| Formula | Space group | Functional | ΔE_f [eV per atom] |
|---|---|---|---|
| C7H8P4Te | P21 | r²SCAN+D3(BJ) | 0.13 |
| ZrNbCr2Ge2 | P4mm | r²SCAN | -0.29 |